Simulation summary

When orthorhombic-I HfO₂ (space group Pbca) (uniaxial strain ε = +1% along [100]) is calculated with PET-OMAD-S (machine-learned potential), the energy relative to the unstrained cell is 1.085 meV/atom and the uniaxial stress, positive in tension is 3.230 GPa.
When Ta1 W7 (space group P4/mmm) (biaxially strained by +2% in the (100) plane, cell otherwise fixed) is calculated with EAM (force field), the energy relative to the unstrained cell is 25.78 meV/atom and the mean in-plane stress, positive in tension is 12.20 GPa.
When Al1 As3 Ga2 (space group I-4m2) (biaxially strained by +2.4% in the (001) plane, cell otherwise fixed) is calculated with MS2, the energy relative to the unstrained cell is 13.57 meV/atom and the mean in-plane stress, positive in tension is 3.701 GPa.
When Al5 Fe1 Hf1 (space group P4/mmm) ((110)-plane biaxial strain: -1.2%) is calculated with rMS-RPBEl, the energy relative to the unstrained cell is 3.535 meV/atom and the mean in-plane stress, positive in tension is -2.900 GPa.
When Co1 Fe3 Mn1 Ni1 (space group P4mm) (biaxially strained by +1.6% in the (001) plane, cell otherwise fixed) is calculated with PET-OMat-S (machine-learned potential), the energy relative to the unstrained cell is 7.036 meV/atom and the mean in-plane stress, positive in tension is 6.019 GPa.
We ran PET-OMAD-S (machine-learned potential) on Co4 Ga3 Sn1 (space group P4/mmm) (uniaxial strain ε = -0.75% along [100]) and found that its energy relative to the unstrained cell is 0.311 meV/atom and its uniaxial stress, positive in tension is -1.156 GPa.
When ordered Zr₀.₂₅Ti₀.₇₅Se₃ (space group Cm) (uniaxial strain ε = +1% along [100]) is calculated with GFN1-xTB (tight binding) (remark: doubtful), the energy relative to the unstrained cell is 1.418 meV/atom and the uniaxial stress, positive in tension is 2.228 GPa.
We ran GGA-PBEsol on Mg1 Pd4 Sb3 Sr2 (space group P-4m2) ((100)-plane biaxial strain: +3.6%) (remark: doubtful) and found that its energy relative to the unstrained cell is 24.68 meV/atom.
When Ag1 Al1 S2 (space group P3m1) (uniaxial strain ε = -0.5% along [11-20]) is calculated with r2SCAN meta-GGA, the energy relative to the unstrained cell is 0.167 meV/atom and the uniaxial stress, positive in tension is -0.578 GPa.
We ran r2SCAN meta-GGA on As1 Ru1 Se1 (space group P2₁) ((001)-plane biaxial strain: +3%) and found that its energy relative to the unstrained cell is 31.08 meV/atom and its mean in-plane stress, positive in tension is 8.916 GPa.
We ran r2SCAN meta-GGA on Ga2 Se2 Te1 (space group I4₁md) ((001)-plane biaxial strain: +1.5%) and found that its energy relative to the unstrained cell is 2.343 meV/atom and its mean in-plane stress, positive in tension is 0.933 GPa.
When Au4 Ti1 (space group I4/m) ((001)-plane biaxial strain: +2%) is calculated with HSEsol, the energy relative to the unstrained cell is 2.258 meV/atom and the mean in-plane stress, positive in tension is 1.366 GPa.
We ran r2SCAN meta-GGA on NaCa2Ga4 (space group Immm) (-2.25% biaxial strain in the (100) plane, other dimensions held) (remark: doubtful) and found that its energy relative to the unstrained cell is 10.51 meV/atom.
When hexagonal Mg₂Ni (under +2.25% shear between [11-20] and [1-100]) is calculated with MACE-MPA-0 (machine-learned potential), the energy relative to the unstrained cell is 0.856 meV/atom and the shear stress is 0.704 GPa.
When BC8 Si (+3.6% strain along [001], no Poisson relaxation) is calculated with r2SCAN meta-GGA, the energy relative to the unstrained cell is 13.92 meV/atom and the uniaxial stress, positive in tension is 6.637 GPa.
When Ag2 Al5 Cu3 (space group Cm) (biaxially strained by -2.4% in the (100) plane, cell otherwise fixed) is calculated with PET-OMAD-S (machine-learned potential), the energy relative to the unstrained cell is 14.10 meV/atom and the mean in-plane stress, positive in tension is -6.670 GPa.
When LaSO (space group Cmce) (-1.2% biaxial strain in the (010) plane) is calculated with GGA-PBEsol, the energy relative to the unstrained cell is 3.072 meV/atom and the mean in-plane stress, positive in tension is -2.098 GPa.
When Nb (under +3.6% shear between [110] and [001]) is calculated with EAM (force field), the energy relative to the unstrained cell is 2.350 meV/atom and the shear stress is 1.151 GPa.
When tetragonal Sr₃Ru₂O₇ ((110)-plane biaxial strain: -2%) is calculated with r2SCAN meta-GGA (remark: doubtful), the energy relative to the unstrained cell is 9.465 meV/atom.
We ran PET-MAD-S 1.6 (machine-learned potential) on Cd1 Pb2 S1 Se2 (space group I4mm) ((001)-plane biaxial strain: -0.8%) and found that its energy relative to the unstrained cell is 1.242 meV/atom and its mean in-plane stress, positive in tension is -0.957 GPa.
We ran MACE-MPA-0 (machine-learned potential) on FeGe2 (space group I4/mcm) (+1.5% shear strain between [110] and [001]) and found that its energy relative to the unstrained cell is 0.377 meV/atom and its shear stress is 0.548 GPa.
When β-quartz SiO₂ (uniaxial strain ε = +0.8% along [0001]) is calculated with r2SCAN meta-GGA, the energy relative to the unstrained cell is 0.272 meV/atom and the uniaxial stress, positive in tension is 0.861 GPa.
When C2 Nb3 P2 Sc1 (space group P3m1) (uniaxial strain ε = -0.5% along [1-100]) is calculated with PET-OMAD-S (machine-learned potential), the energy relative to the unstrained cell is 0.272 meV/atom and the uniaxial stress, positive in tension is -1.258 GPa.
When Ga1 O4 Sb1 (space group C2/m) (under +2.25% shear between [010] and [001]) is calculated with GGA-PBEsol, the energy relative to the unstrained cell is 0.903 meV/atom and the shear stress is 1.003 GPa.
When Po1 S1 Zr1 (space group Pnma) (uniaxial strain ε = +2% along [100]) is calculated with vdW-DF2, the energy relative to the unstrained cell is 2.382 meV/atom and the uniaxial stress, positive in tension is 1.273 GPa.
When Pt1 S3 Se3 Sn2 (space group P3m1) (+1% strain along [1-100], no Poisson relaxation) is calculated with r²SCAN+D3(BJ), the energy relative to the unstrained cell is 0.974 meV/atom and the uniaxial stress, positive in tension is 1.411 GPa.
We ran r2SCAN meta-GGA on CrPd3 (space group I4/mmm) (-2.4% biaxial strain in the (001) plane) (remark: doubtful) and found that its energy relative to the unstrained cell is 8.489 meV/atom and its mean in-plane stress, positive in tension is -4.084 GPa.
We ran GGA-PBEsol on Sr3V2O8 (space group R-3m) (+0.75% uniaxial strain along [1-100]) and found that its energy relative to the unstrained cell is 0.190 meV/atom and its uniaxial stress, positive in tension is 0.669 GPa.
We ran PET-OMat-S (machine-learned potential) on Ba3V2O8 (space group R-3m) (-1% biaxial strain in the (0001) plane) and found that its energy relative to the unstrained cell is 1.160 meV/atom and its mean in-plane stress, positive in tension is -1.124 GPa.
When SnSb2O6 (space group C2/c) (-0.8% biaxial strain in the (001) plane) is calculated with MACE-MPA-0 (machine-learned potential), the energy relative to the unstrained cell is 0.952 meV/atom and the mean in-plane stress, positive in tension is -1.409 GPa.
We ran PET-MAD-S 1.6+D3(BJ) (machine-learned potential) on SnO (space group Pmn21) (+2.25% shear strain between [100] and [001]) and found that its energy relative to the unstrained cell is 0.885 meV/atom and its shear stress is 0.628 GPa.
We ran HSE12 on Pb4 S7 Sn3 (space group Imm2) (uniaxial strain ε = -4.5% along [100]) and found that its energy relative to the unstrained cell is 15.14 meV/atom and its uniaxial stress, positive in tension is -3.658 GPa.